Simulation summary

r2SCAN+rVV10 predicts that amorphous Si28Ge19Se40S13 (remark: a learned potential made the glass) has a harmonic cV at 100 K of 0.237 J/(g K), a harmonic cV at 150 K of 0.302 J/(g K), a harmonic cV at 200 K of 0.343 J/(g K), a harmonic cV at 250 K of 0.368 J/(g K), a harmonic cV at room temperature of 0.385 J/(g K) and a harmonic cV at 400 K of 0.405 J/(g K). DFT (r2SCAN) gives amorphous Co83Zr10Ta7 (remark: a learned potential made the glass; some cells are partly ordered) a harmonic cV at 500 K of 0.344 J/(g K) and a harmonic cV at 600 K of 0.346 J/(g K). r2SCAN+rVV10 predicts that amorphous 60.2Ta2O5–25Al2O3–14.8TiO2 (mol%) (remark: a learned potential made the glass) has a Cahill-Watson-Pohl minimum thermal conductivity at room temperature of 0.87 W m-1 K-1, a high-temperature amorphous limit of thermal conductivity (Cahill–Pohl) of 0.96 W m-1 K-1, a longitudinal sound velocity vl of 4.53 km s⁻¹ and a shear wave speed of 2.50 km s⁻¹. DFT (r2SCAN) gives amorphous Sn73W14Zn13 oxide (remark: a learned potential made the glass) a static relative permittivity of 13.460.